First-principles data

r²SCAN+rVV10 shifted to the HSE06 gap gives Fr2Rb5O2Br3 (I4/mmm) a refractive index at 589 nm (across c) of 1.70 and a refractive index at 589 nm (along c) of 1.88.

r2SCAN gives NbNi2Pd3 (Cmmm) a volume of 13.8 Å³ per atom.